Simulation summary

formula	system	method	remark	quadrupole coupling C_Q of ⁶⁷Zn [MHz]	field-gradient asymmetry η
low-density a-InGaZnO<sub>4</sub> (ρ = 5.24 g/cm³)	Zn atom (neighbours O at 1.86, 2.06 and 2.08 Å; H at 1.59 Å; nearest metal In at 2.96 Å; 1.59 Å from the defect) at interstitial H (charge -1; as H on metal; nearest metals Zn at 1.6 Å, Zn at 1.7 Å, In at 3.3 Å, Zn at 3.4 Å and Zn at 3.4 Å)	r2SCAN meta-GGA	such values missed their lab check; a learned potential made the glass; usually not the lowest form at this charge; the sign means little, as η is near 1	25.4	0.96